According to HSE, the Y-H pair (Y_{Hf}–H_{i}) in m-HfO2 (spin-1/2 center with charge +1 and roughly C1 symmetry) has a net unpaired spin on all hydrogen atoms combined of 0.00 electrons, a net unpaired spin on all hafnium atoms combined of -0.03 electrons, a net unpaired spin on all oxygen atoms combined of 1.04 electrons and a net unpaired spin on all yttrium atoms combined of 0.00 electrons. At the r²SCAN on HSE06 geometries level, Si on Y's site next to interstitial H in cubic Y2O3 (Ia-3) (charge +1, spin 1/2, on the Y site with 6 O at a mean 2.28 Å, about C1 symmetry) (remark: this charge is never the stable one) shows a net unpaired spin on all hydrogen atoms combined of 0.24 electrons, a net unpaired spin on all oxygen atoms combined of 0.36 electrons, a net unpaired spin on all silicon atoms combined of 0.37 electrons and a net unpaired spin on all yttrium atoms combined of 0.02 electrons.